First-principles data

Task: estimate the r2SCAN+U+rVV10 result for ZrMoI₂Br₄ [C2/m, monoclinic].
Answer: calculated density 4.85 g/cm3 and decomposition energy (negative if stable) 59 meV atom⁻¹

Q: What does DFT (PBE) give for La₂SbO₂ [Ibam, orthorhombic]?
A: The calculated density is 6.02 g/cm3 and the cohesive energy (E_coh) is 6.19 eV atom⁻¹.

Q: What does r2SCAN meta-GGA give for Rb₂VOF₅ [Imm2, orthorhombic]?
A: The calculated density is 2.74 g/cm3, the decomposition energy (negative if stable) is 51 meV atom⁻¹ and the cohesive energy (E_coh) is 4.50 eV atom⁻¹.

Q: What does r2SCAN+rVV10 give for RhSCl [P2₁/m, monoclinic]?
A: The calculated density is 4.88 g/cm3, the decomposition energy (negative if stable) is 11 meV atom⁻¹ and the cohesive energy (E_coh) is 4.18 eV atom⁻¹.

Task: estimate the r2SCAN+U result for Co₂FeO₄ [Imma, orthorhombic].
Answer: calculated density 5.57 g/cm3 and decomposition energy (negative if stable) 28 meV atom⁻¹

Q: What does r2SCAN meta-GGA give for LaNi₃Rh₂ [P6/mmm, hexagonal]?
A: The calculated density is 9.33 g/cm3, the decomposition energy (negative if stable) is 109 meV atom⁻¹, the cohesive energy (E_coh) is 5.05 eV atom⁻¹ and the electronic density of states at the Fermi level N(E_F) is 0.82 per eV per atom.

Task: estimate the r2SCAN+U+rVV10 result for MnThI₆ [P3̄1c, trigonal].
Answer: calculated density 5.28 g/cm3 and decomposition energy (negative if stable) 18 meV atom⁻¹

Q: What does r2SCAN meta-GGA give for Li2CuAuO4 [Cmme]?
A: The calculated density is 6.57 g/cm3, the decomposition energy (negative if stable) is 68 meV atom⁻¹ and the cohesive energy (E_coh) is 3.81 eV atom⁻¹.

Q: What does r2SCAN meta-GGA give for FeAl₃ [P4₂/mnm, tetragonal]?
A: The calculated density is 3.73 g/cm3, the decomposition energy (negative if stable) is 18 meV atom⁻¹ and the cohesive energy (E_coh) is 4.07 eV atom⁻¹.
Measurements on FeAl3 (C2/m) find a density of 3.89 g/cm³.

Q: What does r2SCAN meta-GGA give for Pr₂AlRhO₆ [R3̄, rhombohedral]?
A: The calculated density is 7.33 g/cm3 and the decomposition energy (negative if stable) is 22 meV atom⁻¹.

Task: estimate the PBE+U result for LaAc3Fe4O12 [Pm].
Answer: calculated density 7.94 g/cm3

Q: What does r2SCAN+U+rVV10 give for MnI2 [I-42d]?
A: The calculated density is 4.39 g/cm3.
In experiments on MnI2 (CdI2 type, P-3m1), the density is 5.04 g/cm³ (from neutron lattice constants).

Task: estimate the r2SCAN+rVV10 result for Ag₂TcCl₆ [R3̄, rhombohedral].
Answer: calculated density 4.33 g/cm3, decomposition energy (negative if stable) -30 meV atom⁻¹ and cohesive energy (E_coh) 3.22 eV atom⁻¹

Task: estimate the r2SCAN+U result for Ni₃O₄ [Cmmm, orthorhombic].
Answer: calculated density 5.75 g/cm3

Q: What does r2SCAN meta-GGA give for BaNiRuAs₂ [P4/nmm, tetragonal]?
A: The calculated density is 7.12 g/cm3, the decomposition energy (negative if stable) is 6 meV atom⁻¹, the cohesive energy (E_coh) is 4.52 eV atom⁻¹ and the electronic density of states at the Fermi level N(E_F) is 0.65 per eV per atom.

Task: estimate the r2SCAN meta-GGA result for KTaB₂O₆ [Cm, monoclinic].
Answer: calculated density 4.07 g/cm3, decomposition energy (negative if stable) 15 meV atom⁻¹ and cohesive energy (E_coh) 6.59 eV atom⁻¹

Task: estimate the r2SCAN+U result for VO [Cm, monoclinic].
Answer: calculated density 5.53 g/cm3 and decomposition energy (negative if stable) 54 meV atom⁻¹
In the lab, VO (Fm-3m) shows a density of 5.758 g/cm³.

Q: What does r2SCAN meta-GGA give for LiBiSe₂ [P3̄m1, trigonal]?
A: The calculated density is 6.33 g/cm3, the decomposition energy (negative if stable) is 26 meV atom⁻¹ and the cohesive energy (E_coh) is 3.02 eV atom⁻¹.

Task: estimate the r2SCAN+rVV10 result for AgHgSbSe₂S [Cmc2₁, orthorhombic].
Answer: calculated density 6.63 g/cm3 and cohesive energy (E_coh) 2.71 eV atom⁻¹

Q: What does r2SCAN meta-GGA give for PtAu₈In [Cmmm, orthorhombic]?
A: The calculated density is 17.86 g/cm3, the decomposition energy (negative if stable) is 28 meV atom⁻¹, the cohesive energy (E_coh) is 3.64 eV atom⁻¹ and the electronic density of states at the Fermi level N(E_F) is 0.28 per eV per atom.

Q: What does r2SCAN meta-GGA give for MgAl2Ge2 [P-3m1]?
A: The calculated density is 3.78 g/cm3, the decomposition energy (negative if stable) is -25 meV atom⁻¹, the cohesive energy (E_coh) is 3.46 eV atom⁻¹ and the electronic density of states at the Fermi level N(E_F) is 0.09 per eV per atom.

Q: What does r2SCAN+rVV10 give for LiPH₃Cl [P2₁/m, monoclinic]?
A: The calculated density is 1.49 g/cm3 and the cohesive energy (E_coh) is 2.95 eV atom⁻¹.

Task: estimate the r2SCAN meta-GGA result for La₂ZrTiSb₂ [P4̄m2, tetragonal].
Answer: calculated density 6.67 g/cm3, decomposition energy (negative if stable) 115 meV atom⁻¹, cohesive energy (E_coh) 4.80 eV atom⁻¹ and electronic density of states at the Fermi level N(E_F) 0.67 per eV per atom

Task: estimate the r2SCAN meta-GGA result for Cd₃CrTe₄ [I4̄2m, tetragonal].
Answer: calculated density 5.48 g/cm3, decomposition energy (negative if stable) 96 meV atom⁻¹, cohesive energy (E_coh) 2.40 eV atom⁻¹ and electronic density of states at the Fermi level N(E_F) 0.56 per eV per atom

Q: What does DFT (PBE) give for D024 HfPt₃?
A: The calculated density is 19.28 g/cm3, the decomposition energy (negative if stable) is -140 meV atom⁻¹, the cohesive energy (E_coh) is 6.83 eV atom⁻¹ and the electronic density of states at the Fermi level N(E_F) is 0.09 per eV per atom.

Q: What does r2SCAN meta-GGA give for LiYTiO4 [Pbcm]?
A: The calculated density is 4.33 g/cm3, the decomposition energy (negative if stable) is 35 meV atom⁻¹ and the cohesive energy (E_coh) is 6.44 eV atom⁻¹.

Q: What does r2SCAN+rVV10 give for YC₂O₄Br₃ [C2/m, monoclinic]?
A: The calculated density is 3.04 g/cm3 and the cohesive energy (E_coh) is 5.17 eV atom⁻¹.

Task: estimate the DFT (PBE) result for half-Heusler TiFeSb.
Answer: calculated density 7.06 g/cm3, decomposition energy (negative if stable) -16 meV atom⁻¹, cohesive energy (E_coh) 4.66 eV atom⁻¹ and electronic density of states at the Fermi level N(E_F) 0.83 per eV per atom

Task: estimate the r2SCAN meta-GGA result for Ce₄Ni₁₅Al₅ [Amm2, orthorhombic].
Answer: calculated density 7.61 g/cm3, decomposition energy (negative if stable) 25 meV atom⁻¹, cohesive energy (E_coh) 4.78 eV atom⁻¹ and electronic density of states at the Fermi level N(E_F) 0.88 per eV per atom

Task: estimate the DFT (PBE) result for Hg₂HfI₆ [R3̄, rhombohedral].
Answer: calculated density 4.83 g/cm3, decomposition energy (negative if stable) 21 meV atom⁻¹ and cohesive energy (E_coh) 2.23 eV atom⁻¹

Task: estimate the r2SCAN meta-GGA result for Cs₂LiInF₆ [R3̄m, rhombohedral].
Answer: calculated density 4.93 g/cm3 and cohesive energy (E_coh) 4.07 eV atom⁻¹

Task: estimate the DFT (PBE) result for Na₃BS₃ [P6̄2c, hexagonal].
Answer: calculated density 1.87 g/cm3, decomposition energy (negative if stable) 29 meV atom⁻¹ and cohesive energy (E_coh) 3.60 eV atom⁻¹